Computed values

Q: What does HSE06 give for CuAlSiTe₄ (No. 82) ((001)-plane biaxial strain: -2%)?
A: The cell volume per atom is 29.2 Å3/atom.

Q: What does GAM give for Pb₂Hg₃S₂Te₃ (No. 44) (at p = 6 GPa)?
A: The electronic density of states near the Fermi level (within about 0.2 eV) is 0.279 states/eV per atom.